{"formula": "Mg2Ga2Se2S3", "sg": "P-3m1, trigonal", "xc": "a fit to the RPA's screening (on r2SCAN's bands)", "reciprocal screening length [Å⁻¹]": 1.23}
{"formula": "tritin tetroxide", "sg": "P21/c, monoclinic", "xc": "a fit to the RPA's screening (on r2SCAN's bands)", "reciprocal screening length [Å⁻¹]": 1.28}
{"formula": "lithium calcium aluminum fluoride (LiCAF)", "xc": "a fit to the RPA's screening (on r2SCAN's bands)", "reciprocal screening length [Å⁻¹]": 1.48}
{"formula": "rubidium dibromoiodide", "sg": "Pnma, orthorhombic", "xc": "a fit to the RPA's screening (on r2SCAN's bands)", "reciprocal screening length [Å⁻¹]": 1.16}
{"formula": "LiGeBr3", "sg": "Pnma, orthorhombic", "xc": "a fit to the RPA's screening (on r2SCAN's bands)", "reciprocal screening length [Å⁻¹]": 1.19}
{"formula": "Rb2CaH4", "sg": "I4/mmm, tetragonal", "xc": "a fit to the RPA's screening (on r2SCAN's bands)", "reciprocal screening length [Å⁻¹]": 1.17}
{"formula": "Sn3NBr3", "sg": "P-6", "xc": "a fit to the RPA's screening (on r2SCAN's bands)", "reciprocal screening length [Å⁻¹]": 1.15}
{"formula": "TaSbO4", "sg": "C2/c, monoclinic", "xc": "a fit to the RPA's screening (on r2SCAN's bands)", "reciprocal screening length [Å⁻¹]": 1.34}
{"formula": "KBrCl2", "sg": "Pbca, orthorhombic", "xc": "a fit to the RPA's screening (on r2SCAN's bands)", "reciprocal screening length [Å⁻¹]": 1.23}
{"formula": "Ba2Ag2Te3", "sg": "R-3m, rhombohedral", "xc": "a fit to the RPA's screening (on r2SCAN's bands)", "reciprocal screening length [Å⁻¹]": 1.18}
{"formula": "LiMgSb", "sg": "Pnma", "xc": "a fit to the RPA's screening (on r2SCAN's bands)", "reciprocal screening length [Å⁻¹]": 1.09}
{"formula": "Li4ZnO3", "sg": "I-4m2, tetragonal", "xc": "a fit to the RPA's screening (on r2SCAN's bands)", "reciprocal screening length [Å⁻¹]": 1.37}
{"formula": "LiAgI2", "sg": "P-4m2, tetragonal", "xc": "a fit to the RPA's screening (on r2SCAN's bands)", "reciprocal screening length [Å⁻¹]": 1.15}
{"formula": "Li3ClF6", "sg": "Cm", "xc": "a fit to the RPA's screening (on r2SCAN's bands)", "reciprocal screening length [Å⁻¹]": 1.39}
{"formula": "Li5Cd2O4", "sg": "P2/c, monoclinic", "xc": "a fit to the RPA's screening (on r2SCAN's bands)", "reciprocal screening length [Å⁻¹]": 1.28}
{"formula": "Sr3Cd3Sb4", "sg": "I-43d", "xc": "a fit to the RPA's screening (on r2SCAN's bands)", "reciprocal screening length [Å⁻¹]": 1.18}
{"formula": "Ga3S4", "sg": "Pnnm, orthorhombic", "xc": "a fit to the RPA's screening (on r2SCAN's bands)", "reciprocal screening length [Å⁻¹]": 1.23}
{"formula": "CdZn(SeCN)4", "sg": "I-4", "xc": "a fit to the RPA's screening (on r2SCAN's bands)", "reciprocal screening length [Å⁻¹]": 1.19}
{"formula": "BaSb2S4", "sg": "Imm2, orthorhombic", "xc": "a fit to the RPA's screening (on r2SCAN's bands)", "reciprocal screening length [Å⁻¹]": 1.19}
{"formula": "sodium hexachloropalladate", "sg": "R-3, rhombohedral", "xc": "a fit to the RPA's screening (on r2SCAN's bands)", "reciprocal screening length [Å⁻¹]": 1.21}
{"formula": "Pb2SnF6", "sg": "Aem2", "xc": "a fit to the RPA's screening (on r2SCAN's bands)", "reciprocal screening length [Å⁻¹]": 1.28}
{"formula": "indium sulfoiodide", "sg": "Pmmn, orthorhombic", "xc": "a fit to the RPA's screening (on r2SCAN's bands)", "reciprocal screening length [Å⁻¹]": 1.19}
{"formula": "indium antimonate", "sg": "I41md, tetragonal", "xc": "a fit to the RPA's screening (on r2SCAN's bands)", "reciprocal screening length [Å⁻¹]": 1.43}
{"formula": "CsTl7(TeO3)4", "sg": "P1, triclinic", "xc": "a fit to the RPA's screening (on r2SCAN's bands)", "reciprocal screening length [Å⁻¹]": 1.24}
{"formula": "PbBrCl3", "sg": "P21/m", "xc": "a fit to the RPA's screening (on r2SCAN's bands)", "reciprocal screening length [Å⁻¹]": 1.16}
{"formula": "NaI3Br3", "sg": "P1, triclinic", "xc": "a fit to the RPA's screening (on r2SCAN's bands)", "reciprocal screening length [Å⁻¹]": 1.08}
{"formula": "thallium hexachlorostannate", "sg": "Fm-3m, cubic", "xc": "a fit to the RPA's screening (on r2SCAN's bands)", "reciprocal screening length [Å⁻¹]": 1.26}
{"formula": "LiCaP", "sg": "P63/mmc, hexagonal", "xc": "a fit to the RPA's screening (on r2SCAN's bands)", "reciprocal screening length [Å⁻¹]": 1.21}
{"formula": "caesium dichloroiodide", "sg": "R-3m, rhombohedral", "xc": "a fit to the RPA's screening (on r2SCAN's bands)", "reciprocal screening length [Å⁻¹]": 1.22}
{"formula": "CaZn2P2", "sg": "P-3m1, trigonal", "xc": "a fit to the RPA's screening (on r2SCAN's bands)", "reciprocal screening length [Å⁻¹]": 1.28}
{"formula": "Cs2Sn2BrCl5", "sg": "P21/c, monoclinic", "xc": "a fit to the RPA's screening (on r2SCAN's bands)", "reciprocal screening length [Å⁻¹]": 1.17}
{"formula": "Ba2BiInS5", "sg": "Cmc21, orthorhombic", "xc": "a fit to the RPA's screening (on r2SCAN's bands)", "reciprocal screening length [Å⁻¹]": 1.24}